Calculations on the gas-phase dissociative ionization e⁻ + HfH3 → HfH2 + H⁺ + 2 e⁻ with r2SCAN-D4//ωB97X-D3(BJ) (remark: not checked against measurements) yield a thermochemical reaction threshold ΔE(0 K) of 16.80 eV.
Calculations on the gas-phase ion-pair formation e⁻ + SiCl(OEt) → SiCl⁻ + OEt⁺ (rearranged) + e⁻ with PBE0-D3(BJ)//ωB97X-D3(BJ) (remark: not checked against measurements) yield a thermochemical reaction threshold ΔE(0 K) of 9.65 eV.
Calculations on the gas-phase ion-pair formation e⁻ + Hacnac → CH3NHC(CH)CH3⁺ (rearranged) + CH3CO⁻ + e⁻ (parent molecule: 4-methylamino-3-penten-2-one) with PBE0-D3(BJ)//ωB97X-D3(BJ) (remark: not checked against measurements) yield a thermochemical reaction threshold ΔE(0 K) of 8.98 eV.
With CCSD(T)//ωB97X-D3(BJ), we obtain for the gas-phase electron-impact dissociative ionization CF3O + e⁻ → F⁺ + COF2 + 2e⁻ (parent molecule: trifluoromethoxy radical) (remark: not checked against measurements) a thermochemical reaction threshold ΔE(0 K) of 18.33 eV.
Calculations on the gas-phase ion-pair formation e⁻ + RhCp(C4H6) → RhCp⁻ + 1,3-C4H6⁺ + e⁻ (ligand: butadiene) with r2SCAN-D4//ωB97X-D3(BJ) (remark: not checked against measurements) yield a thermochemical reaction threshold ΔE(0 K) of 11.36 eV.
With B2GP-PLYP-D3(BJ)//ωB97X-D3(BJ), we obtain for the reaction SnCl(NH2)(g) + e⁻ → SnCl⁺(g) + NH2⁻(g) + e⁻ (remark: not checked against measurements) a thermochemical reaction threshold ΔE(0 K) of 9.74 eV.
With ωB97M-V//ωB97X-D3(BJ), we obtain for the gas-phase dissociative ionization e⁻ + SiPhCl2 → SiCl2⁺ + Ph + 2 e⁻ (remark: not checked against measurements) a thermochemical reaction threshold ΔE(0 K) of 11.96 eV.
Calculations on the gas-phase dissociative ionization e⁻ + ZnEt(NEt2) → Zn(NEt2) + C2H5⁺ + 2 e⁻ with r2SCAN-D4//ωB97X-D3(BJ) (remark: not checked against measurements) yield a thermochemical reaction threshold ΔE(0 K) of 11.07 eV.
With r2SCAN-D4//ωB97X-D3(BJ), we obtain for SiF(SH)⁺ formation from gas-phase SiF2(SH) (e⁻ + SiF2(SH) → SiF(SH)⁺ + F + 2e⁻) (remark: not checked against measurements) a thermochemical reaction threshold ΔE(0 K) of 14.01 eV.
Calculations on the gas-phase dissociative ionization e⁻ + YFCl2 → YFCl + Cl⁺ + 2 e⁻ with CCSD(T)//ωB97X-D3(BJ) (remark: not checked against measurements) yield a thermochemical reaction threshold ΔE(0 K) of 18.19 eV.
Calculations on the gas-phase dissociative ionization e⁻ + HfCl(OMe) → Hf(OMe) + Cl⁺ + 2 e⁻ with r2SCAN-D4//ωB97X-D3(BJ) (remark: not checked against measurements; the spin-orbit correction may lower a closed shell slightly too much) yield a thermochemical reaction threshold ΔE(0 K) of 18.30 eV.
Calculations on the gas-phase dissociative electron attachment e⁻ + AsH(iPr) → AsH + iPr⁻ with B2GP-PLYP-D3(BJ)//ωB97X-D3(BJ) (remark: not checked against measurements) yield a thermochemical reaction threshold ΔE(0 K) of 2.61 eV.
With ωB97M-V//ωB97X-D3(BJ), we obtain for the gas-phase dissociative ionization e⁻ + Mo(cod)(CO)2 → Mo(cod)(CO)⁺ + CO + 2 e⁻ (cod: 1,5-cyclooctadiene) (remark: not checked against measurements; far from the other functionals) a thermochemical reaction threshold ΔE(0 K) of 7.50 eV.
Calculations on the gas-phase ion-pair formation e⁻ + Zn(NH2) → Zn⁺ + NH2⁻ + e⁻ with ωB97M-V//ωB97X-D3(BJ) (remark: not checked against measurements) yield a thermochemical reaction threshold ΔE(0 K) of 9.77 eV.
Calculations on the gas-phase ion-pair formation e⁻ + Ir(C2H4)2 → Ir(C2H4)⁻ + C2H4⁺ + e⁻ with CCSD(T)//ωB97X-D3(BJ) (remark: not checked against measurements; a ground state's spin is unsure) yield a thermochemical reaction threshold ΔE(0 K) of 11.77 eV.
Calculations on the gas-phase ion-pair formation e⁻ + HfCl2(NEt2) → HfCl(NEt2)⁺ (rearranged) + Cl⁻ + e⁻ with B2GP-PLYP-D3(BJ)//ωB97X-D3(BJ) (remark: not checked against measurements) yield a thermochemical reaction threshold ΔE(0 K) of 7.75 eV.